Computed values

1. ordered YNbN2Se0.5S0.5 (P-6m2), 1/1 superlattice: PET-MAD-S 1.6 (machine-learned potential) volume per atom 15.3 Å3/atom
2. PbGeZn2O4 (P4mm), 1/1 superlattice: rev-vdW-DF2 volume per atom 16.1 Å3/atom
3. LiAgTa2O6 (R-3), 2/2 superlattice: MACE-MPA-0 (machine-learned potential) B0 146 GPa
4. ordered K0.5Li0.5TaO3 (R3): DFT-PBEsol (remark: doubtful: the cell is unstable against strain in DFT) elastic stiffness constant C11 148.1 GPa, elastic stiffness constant C12 25.52 GPa, elastic stiffness constant C13 31.82 GPa, elastic stiffness constant C33 213.6 GPa, elastic stiffness constant C44 -277.9 GPa
5. ScAlN2 (C2/m): DFT-PBEsol average distance between Al and its 6 nearest neighbours 2.109 angstrom
6. ordered SnTe0.25Se0.25S1.5 (C2), 1/1 superlattice: DFT-PBEsol electron effective mass 0.25 m_0
7. Ag2InSn (P2/m), 1/1 superlattice: PET-OMat-S (machine-learned potential) modulus of rigidity (Hill average) 10.78 GPa, aggregate Young's modulus Y (VRH) 30.23 GPa, νH 0.402, aggregate compressional wave velocity VP 2.804 km s⁻¹, transverse elastic wave velocity in the polycrystal 1.135 km s⁻¹, Debye characteristic temperature from elastic data 136.0 K
8. CrFeC2 (P-6m2): BLYP magnetic moment 0.56 Bohr magnetons per atom
9. SbAsFeGaO6 (R3), 2/2 superlattice: DFT-PBE (remark: not the ground state) theoretical density 5.125 g/cc, average nearest-neighbor distance 1.891 angstrom, unit-cell parameter a 5.624 angstrom, c-axis length 29.69 angstrom, average distance between Sb and its 3 nearest neighbours 2.028 angstrom, average distance between As and its 3 nearest neighbours 1.849 angstrom
10. ordered Ga2P0.5As0.5Bi (Cm): DFT-r2SCAN theoretical density 6.285 g/cc, average nearest-neighbor distance 2.487 angstrom, unit-cell parameter a 14.05 angstrom, length of lattice vector b 4.206 angstrom, c-axis length 7.288 angstrom, conventional unit cell angle β 99.97 deg
11. CoNiCu (P3m1): DFT (LDA) calculated energy gap 0.00 eV
12. ordered Ge0.5Sn0.5S0.5Se0.5 (P4/mmm): DFT (LDA) E_form -0.32 eV per atom
13. HgZnSiS4 (I-4): PBE+D3(BJ)+U electron effective mass 0.26 m_0
14. SnSiCS, nanosheet, double layer, interlayer rotation 180°, Sn at the S top site: MACE-MPA-0+D3(BJ) (machine-learned potential) adhesion energy between the two layers 0.204 J/m^2
15. InGaTe2, sheet, two layers, parallel, Te over a hollow: PBE+D3(BJ) unit-cell parameter a 4.185 angstrom, average nearest-neighbor distance 2.691 angstrom, distance between the outermost atomic planes 13.79 angstrom, spacing d between monolayer centers in the bilayer 8.479 angstrom
16. ordered PbTe0.5Se0.5 (P4/nmm): revPBE (remark: doubtful: it includes the strain energy of another functional's geometry) E_form -0.47 eV per atom
17. ordered In0.5Ga0.5S0.5Se0.5, nanosheet: PBE+D3(BJ) (remark: doubtful) conduction band minimum below the vacuum level 4.01 eV
18. PbCl2, sheet, two layers, turned 180°, Cl over Cl: rev-vdW-DF2 ionization energy 7.50 eV
19. ordered In0.5Ga0.5Se (Pmn2_1): DFT-PBEsol calculated energy gap 0.63 eV
20. FeCoPtNi (P4/mmm): DFT-PBEsol density of states within about 0.4 eV of the Fermi energy 0.855 states/eV per atom, spin polarization near the Fermi level -42.02 %, maximum spin magnetic moment on a single atom 2.858 μ_B
21. ordered Al0.5Ga0.5P0.5As0.5 (P3m1), 3/3 superlattice: DFT-PBEsol volume per atom 21.5 Å3/atom
22. CoNiAsP (P3m1), 1/1 superlattice: DFT-PBE volume per atom 13.2 Å3/atom
23. ordered In0.5Al0.5As0.5Sb0.5 (Pmm2): DFT-PBE E_form -0.21 eV per atom
24. ordered MoTe0.5S0.5Se (R3m), 2/2 superlattice: optB88-vdW volume per atom 22.1 Å3/atom